Simulation summary

According to DFT-r2SCAN, Mn2Au6In (space group C2/m) has a J_s of 0.63 T and a spin polarization at the Fermi level of -21 %.